DFT results

Q: What does DFT (r2SCAN) give for the nearest metal to an H on metal at interstitial H (charge -1) in non-crystalline In-Zn oxide of metal composition In:Zn = 1:1 (remark: such values missed their lab check; a learned potential made the glass; some sites may ionize in a larger cell; some sites include a lasting rearrangement of the glass; most sites probably have a lower form)?
A: The absolute ⁶⁷Zn C_Q (mean of 18 sites where that metal is Zn) is 16.8 MHz, the smallest magnitude of C_Q = e²qQ/h for ⁶⁷Zn among 18 sites where the species is Zn is 8.6 MHz, the ⁶⁷Zn C_Q magnitude (max of 18 Zn sites) is 34.5 MHz, the spread (1 s.d.) in the absolute value of the nuclear quadrupole coupling constant C_Q of ⁶⁷Zn among 18 sites where the atom is zinc is 6.1 MHz, the ⁶⁷Zn quadrupole coupling constant magnitude C_Q averaged over the 14 sites where the ⁶⁷Zn bonds to 3 O and 1 H is 17.3 MHz and the ⁶⁷Zn quadrupole coupling constant magnitude C_Q averaged over the 4 sites where the ⁶⁷Zn bonds to 4 O and 1 H is 15.2 MHz.

Task: estimate the DFT (r2SCAN) result for the nearest metal to an H on metal at interstitial H (charge -1) in amorphous In-Ga-Zn oxide (In:Ga:Zn = 2:1:3) (remark: such values missed their lab check; a learned potential made the glass; some sites aren't minima in HSE06; some sites include a lasting rearrangement of the glass; most sites probably have a lower form).
Answer: absolute ⁶⁷Zn C_Q (mean of 17 sites where that metal is Zn) 19.1 MHz, smallest magnitude of C_Q = e²qQ/h for ⁶⁷Zn among 17 sites where the species is Zn 8.3 MHz, ⁶⁷Zn C_Q magnitude (max of 17 Zn sites) 37.9 MHz and spread (1 s.d.) in the absolute value of the nuclear quadrupole coupling constant C_Q of ⁶⁷Zn among 17 sites where the atom is zinc 6.9 MHz

Task: estimate the LAK on r2SCAN geometries result for the metal atom (of those within 4 Å) whose 1s level changes most at interstitial H (charge +1) in amorphous Ga-Zn oxide (Ga:Zn = 1:2) (remark: such values missed their lab check; a learned potential made the glass; some sites include a lasting rearrangement of the glass).
Answer: absolute ⁶⁷Zn C_Q (mean of 17 sites where that metal is Zn) 25.4 MHz, smallest magnitude of C_Q = e²qQ/h for ⁶⁷Zn among 17 sites where the species is Zn 7.9 MHz, ⁶⁷Zn C_Q magnitude (max of 17 Zn sites) 50.7 MHz and spread (1 s.d.) in the absolute value of the nuclear quadrupole coupling constant C_Q of ⁶⁷Zn among 17 sites where the atom is zinc 10.0 MHz

Task: estimate the LAK on r2SCAN geometries result for the metal atom (of those within 4 Å) whose 1s level changes most at an O vacancy (charge +2) in amorphous In-Ga-Zn-O (In:Ga:Zn = 2:3:1) (remark: such values missed their lab check; a learned potential made the glass; some sites include a lasting rearrangement of the glass).
Answer: absolute ⁶⁷Zn C_Q (mean of 4 sites where that metal is Zn) 23.1 MHz, smallest magnitude of C_Q = e²qQ/h for ⁶⁷Zn among 4 sites where the species is Zn 17.6 MHz, ⁶⁷Zn C_Q magnitude (max of 4 Zn sites) 27.1 MHz, spread (1 s.d.) in the absolute value of the nuclear quadrupole coupling constant C_Q of ⁶⁷Zn among 4 sites where the atom is zinc 4.2 MHz, mean absolute ⁷¹Ga quadrupolar coupling constant C_Q over 18 sites where that atom is Ga 24.3 MHz and lowest gallium-71 quadrupolar coupling magnitude C_Q across 18 sites where the atom is gallium 6.2 MHz

Q: What does LAK on r2SCAN geometries give for the metal atom (of those within 4 Å) whose 1s level changes most at an O vacancy (charge +2) in amorphous In-Ga-Zn oxide (In:Ga:Zn = 5:1:3) (remark: such values missed their lab check; a learned potential made the glass; most sites include a lasting rearrangement of the glass)?
A: The absolute ⁶⁷Zn C_Q (mean of 13 sites where that metal is Zn) is 37.6 MHz, the smallest magnitude of C_Q = e²qQ/h for ⁶⁷Zn among 13 sites where the species is Zn is 13.5 MHz, the ⁶⁷Zn C_Q magnitude (max of 13 Zn sites) is 57.2 MHz, the spread (1 s.d.) in the absolute value of the nuclear quadrupole coupling constant C_Q of ⁶⁷Zn among 13 sites where the atom is zinc is 16.1 MHz, the magnitude of the ⁶⁷Zn quadrupole coupling constant C_Q (e²qQ/h), mean of 6 sites bonded to 3 O is 51.6 MHz and the magnitude of the ⁶⁷Zn quadrupole coupling constant C_Q (e²qQ/h), mean of 6 sites bonded to 4 O is 26.0 MHz.

Task: estimate the HSE06 on r2SCAN geometries result for a metal with a share of the trapped electrons at interstitial H (charge -1; with two electrons trapped on metals) in amorphous In-Ga-Zn-O (In:Ga:Zn = 1:1:2) (remark: such values missed their lab check; a learned potential made the glass; some sites may ionize in a larger cell; most sites include a lasting rearrangement of the glass; most sites are probably less stable than at charge +1).
Answer: absolute ⁶⁷Zn C_Q (mean of 11 sites where that metal is Zn) 22.6 MHz, smallest magnitude of C_Q = e²qQ/h for ⁶⁷Zn among 11 sites where the species is Zn 12.4 MHz, ⁶⁷Zn C_Q magnitude (max of 11 Zn sites) 31.3 MHz and spread (1 s.d.) in the absolute value of the nuclear quadrupole coupling constant C_Q of ⁶⁷Zn among 11 sites where the atom is zinc 6.4 MHz

Q: What does DFT (r2SCAN) give for a metal with a share of the trapped electrons at an O vacancy holding one H (charge -1; with two electrons trapped on metals) in amorphous In-Zn oxide (In:Zn = 1:3) (remark: such values missed their lab check; a learned potential made the glass; most sites may ionize in a larger cell; some sites aren't minima in HSE06; some sites include a lasting rearrangement of the glass; most sites are probably less stable than at charge +1)?
A: The absolute ⁶⁷Zn C_Q (mean of 25 sites where that metal is Zn) is 26.9 MHz, the smallest magnitude of C_Q = e²qQ/h for ⁶⁷Zn among 25 sites where the species is Zn is 11.6 MHz, the ⁶⁷Zn C_Q magnitude (max of 25 Zn sites) is 44.5 MHz, the spread (1 s.d.) in the absolute value of the nuclear quadrupole coupling constant C_Q of ⁶⁷Zn among 25 sites where the atom is zinc is 10.5 MHz, the magnitude of the ⁶⁷Zn quadrupole coupling constant C_Q (e²qQ/h), mean of 7 sites bonded to 2 O is 40.4 MHz and the ⁶⁷Zn quadrupole coupling constant magnitude C_Q averaged over the 3 sites where the ⁶⁷Zn bonds to 2 O and 1 H is 23.0 MHz.

Task: estimate the HSE06 on r2SCAN geometries result for a metal with a share of the trapped electrons at interstitial H (charge -1; with two electrons trapped on metals) in low-density a-InGaZnO4 model with ρ = 4.75 g·cm⁻³ (remark: such values missed their lab check; a learned potential made the glass; some sites may ionize in a larger cell; some sites aren't minima in HSE06; some sites include a lasting rearrangement of the glass; most sites are probably less stable than at charge +1).
Answer: absolute ⁶⁷Zn C_Q (mean of 8 sites where that metal is Zn) 28.7 MHz, smallest magnitude of C_Q = e²qQ/h for ⁶⁷Zn among 8 sites where the species is Zn 17.4 MHz, ⁶⁷Zn C_Q magnitude (max of 8 Zn sites) 43.1 MHz and spread (1 s.d.) in the absolute value of the nuclear quadrupole coupling constant C_Q of ⁶⁷Zn among 8 sites where the atom is zinc 9.2 MHz